Calculated properties

| Crystal | System | Functional | Remark | Hirshfeld magnetic moment of Y [μB] | net magnetic moment (spin) [μB] |
|---|---|---|---|---|---|
| one Y atom on free-standing pristine monolayer 1T-TiS2 | where it lands | r2SCAN+rVV10 | the spin state depends on the k-mesh | 0.03 | 2.03 |